Simulation summary

Calculations on IrCu4Ag in P3m1 (+1% uniaxial strain along [11-20]) with r2SCAN (remark: doubtful: the average over energy may be far from the value at the Fermi level itself, and can even change the other way) yield a DOS near EF (about ±0.2 eV) of 0.510 states/eV per atom.

With LDA (VWN), we obtain for Ru7Co in Fm-3m a DOS near EF (about ±0.2 eV) of 1.072 states/eV per atom.

With r2SCAN, we obtain for cubic perovskite strontium ferrate(IV) in Pm-3m (+2% equibiaxial strain in (001), other strain components zero) a DOS near EF (about ±0.2 eV) of 0.144 states/eV per atom, a spin polarization near the Fermi level of 40.86 %, a largest local spin magnetic moment μ_spin of 3.438 μB and an average in-plane normal stress (+ tensile, − compressive) of 6.860 GPa. Measurements on unstrained SrFeO3 (cubic perovskite, Pm-3m) find an ordered moment of 2.7 μB (for Fe, 77 K, stoichiometric, helical order).

With SOGGA11, we obtain for Mo2CrMn in Fm-3m a DOS near EF (about ±0.2 eV) of 1.099 states/eV per atom, an avg. Fermi velocity vF of 3.012 10⁵ m/s, a polycrystalline Young's modulus (Hill) of 232.5 GPa, an elastic stiffness coefficient c11 of 374.4 GPa, an elastic stiffness coefficient c12 of 164.4 GPa and an elastic stiffness coefficient c44 of 76.87 GPa.